1. P6₃mc BeO(112̄0) on a P6̄m2 WN(101̄0) substrate: r2SCAN+rVV10 (remark: an idealized interface; this method failed its lab check) relaxed-ion A/C of the interface 7.4 m²/F, EOT increase with ions allowed to relax 2.6 angstrom
2. P63mc AlN(10-10) on P63/mmc Ru(10-10): r2SCAN+rVV10 (remark: an idealized interface; this method failed its lab check) relaxed-ion A/C of the interface -1.6 m²/F, EOT increase with ions allowed to relax -0.6 angstrom
3. R-3m YOF(01-12) on I41/amd Mo2N(101), which rearranged: r2SCAN+rVV10 (remark: an idealized interface; this method failed its lab check) relaxed-ion A/C of the interface -0.7 m²/F, EOT increase with ions allowed to relax -0.2 angstrom
4. Fm-3m CaF2(111) on P-6m2 WN(0001): r2SCAN+rVV10 (remark: an idealized interface; this method failed its lab check) relaxed-ion A/C of the interface -3.2 m²/F, EOT increase with ions allowed to relax -1.1 angstrom
5. Pca2₁ ZrO₂(110) on a Fm3̄m Pd(111) substrate: r2SCAN+rVV10 (remark: an idealized interface; this method failed its lab check) relaxed-ion A/C of the interface 0.7 m²/F, EOT increase with ions allowed to relax 0.2 angstrom
6. Pm3̄m SrTiO₃(110) (distorted by relaxation) on a 1L MoS₂ substrate: r2SCAN+rVV10 (remark: it rests on a soft mode; an idealized interface; this method failed its lab check) relaxed-ion A/C of the interface 8.9 m²/F, EOT increase with ions allowed to relax 3.1 angstrom
7. P3₁21 GeO₂(101̄0) on an Im3̄m Ta(110) substrate: r2SCAN+rVV10 (remark: an idealized interface; this method failed its lab check) relaxed-ion A/C of the interface -1.8 m²/F, EOT increase with ions allowed to relax -0.6 angstrom
8. Pmc2₁ ScAlN₂(110) on a Fm3̄m Cu(110) substrate: r2SCAN+rVV10 (remark: an idealized interface; this method failed its lab check) relaxed-ion A/C of the interface 0.0 m²/F, EOT increase with ions allowed to relax 0.0 angstrom